First-principles data

r²SCAN gives full-Heusler Co$_2$MnGe a total magnetic moment per atom of 1.3 Bohr magnetons per atom. Experiment gives it a saturation moment per atom of 1.23 μB (Heusler).
r²SCAN gives Ir1 Rh36 Sn23 [R3] (remark: the magnetic order is undecided) a total magnetic moment per atom of 0.0 Bohr magnetons per atom.